Simulation summary

| compound | symmetry | functional | reflectivity at 450 nm [%] | reflectivity at 550 nm [%] | reflectivity at 633 nm [%] | reflectivity at 650 nm [%] |
|---|---|---|---|---|---|---|
| La4CoIn3 | P4/mmm | DFT (r2SCAN) | 56 | 60 | 58 | 57 |